{"formula": "Li9NSe3", "sg": "Pm-3m", "xc": "HLE16", "theoretical smallest direct gap [eV]": 3.546}
{"formula": "Ba5Se4Te", "sg": "I4/m", "xc": "GLLB-SC", "theoretical smallest direct gap [eV]": 3.825}